Computed values

* TaCeLaO₆ (#150): DFT-r2SCAN calculated band gap 1.75 eV
* PdTeS (#29): DFT-r2SCAN density 5.94 g/cm³, energy above competing phases 32 meV/atom, cohesive energy 3.42 eV/atom
* PdCs₂I₄ (#123): DFT-HSE06 calculated least direct gap 2.27 eV
* PdK₂Br₃F (#38): DFT-r2SCAN net magnetic moment 0.00 μB per atom